First-principles data

Rb2MgCl2Br2 [I4/mmm], (001) surface, 8.4 Å film by SCAN (remark: doubtful: it includes the strain energy of another functional's geometry) → γ_surf 0.10 J/m²
(1 1 1) Cu₂P surface [Fm3̄m], 6.2 Å film by BLYP (remark: doubtful: it includes the strain energy of another functional's geometry) → γ_surf 0.45 J/m²
PtCuAl4 [C2/m], (100) surface, 20.2 Å film by TM (remark: doubtful: it includes the strain energy of another functional's geometry) → γ_surf 1.50 J/m²
Y2CuGa [P4/mmm], (110) surface, 7.3 Å film by LDA (remark: doubtful: it includes the strain energy of another functional's geometry) → γ_surf 1.23 J/m²
(1 0 0) Cd₄ZnTe₅ surface [I4̄], 15.2 Å film by PET-OMAD-S (machine-learned potential) → γ_surf 0.50 J/m²
(112̄0) Ga₃B₂NP₄ surface [R3m], 3.4 Å film by WC (remark: doubtful: it includes the strain energy of another functional's geometry) → γ_surf 0.68 J/m²
(1 0 0) FePt₂Ni surface [I4̄m2], 3.7 Å film by r2SCAN → γ_surf 2.18 J/m²
(0001) Ca₂IrZn₆ surface [P3̄m1], 6.0 Å film by r2SCAN → γ_surf 0.99 J/m²
(1 0 0) Pd₈CuIn₂ surface [C2/m], 13.3 Å film by PBEsol → γ_surf 1.55 J/m²
BaPtAuBiSb [P21/m], (010) surface, 4.8 Å film by HSE06 (remark: doubtful: it includes the strain energy of another functional's geometry) → γ_surf 0.51 J/m²
(1 0 0) CdHgOSe surface [Pca2₁], 16.7 Å film by MACE-MPA-0 (machine-learned potential) → γ_surf 0.30 J/m²
TiZn3 [P63/mmc], (0001) surface, 10.7 Å film by vdW-DF-C09 → γ_surf 2.07 J/m²
(1 0 0) V₂MoAu surface [P4/nmm], 9.2 Å film by r2SCAN → γ_surf 2.50 J/m²
(0 1 0) TaNbNi₂Al₄ surface [Cm], 3.8 Å film by r2SCAN → γ_surf 1.68 J/m²
(0 1 0) Mg₂RhNiSb₂ surface [Ibam], 18.6 Å film by MACE-MPA-0 (machine-learned potential) → γ_surf 0.41 J/m²
CdZn4S2Te3 [R3m], (11-20) surface, 6.2 Å film by HISS+SOC (remark: doubtful: it includes the strain energy of another functional's geometry) → γ_surf 0.33 J/m²
(1 0 0) perovskite YRuO₃ surface, 8.7 Å film by r2SCAN → γ_surf 1.66 J/m²
(112̄0) Ti₄TaRu₃Cu₂ surface [R3m], 8.7 Å film by PET-OMAD-S (machine-learned potential) → γ_surf 1.96 J/m²
(0 1 0) SnGe₂SeTe₂ surface [Cm], 8.3 Å film by LDA (remark: doubtful: it includes the strain energy of another functional's geometry) → γ_surf 0.36 J/m²
(101̄0) Sc₃AsS₂ surface [P3̄m1], 6.4 Å film by r2SCAN+SOC → γ_surf 1.32 J/m²
(1 1 0) K₂Pd₂CoS₄ surface [Fmmm], 5.3 Å film by PBEsol → γ_surf 0.76 J/m²
(0 0 1) Sm₃SbO₃ surface [C2/m], 10.5 Å film by PET-OMat-S (machine-learned potential) → γ_surf 0.82 J/m²
(112̄0) HgZn₂S₃ surface [P3m1], 7.8 Å film by PBEsol → γ_surf 0.35 J/m²
(112̄0) Nb₄InC₂Bi surface [P6̄m2], 4.9 Å film by HSE06 (remark: doubtful: it includes the strain energy of another functional's geometry) → γ_surf 1.93 J/m²